First-principles data

YNi5Zn7 in Imm2 by r²SCAN => magnetic moment per atom 0.00 μB/atom
HfCoSn in P-62m by r²SCAN => magnetic moment per atom 0.00 μB/atom
Ba₃Mo₂O₉ in #167 by r²SCAN => magnetic moment per atom 0.00 μB/atom
TiNb3S6 in P6322 by r²SCAN (remark: the magnetic order is undecided) => magnetic moment per atom 0.10 μB/atom